First-principles data

Compound; Case; Functional; Remark; Distance from the attacked C to the double bond's other C [Å]; Interatomic distance from the attacked C center to the O of the reacting molecule [Å]; Separation between the incoming molecule's O and the transferred H [Å]; Distance from the double bond's other C to the transferred H [Å]
a-C:H (36 at.% H, C₉₆H₅₄); reaction C=C + H2O → C(OH)-CH of one molecule with one C=C bond, at one 1.34 Å bond picked as typical, with the attacked C bonded to 1 H and 2 C, and the double bond's other C to 1 H and 2 C at angles of 119° and 121° to the bond, with the molecule beside it, before it reacts; r2SCAN+rVV10; the glass is a bond-switching model; 1.34; 3.01; 0.97; 1.96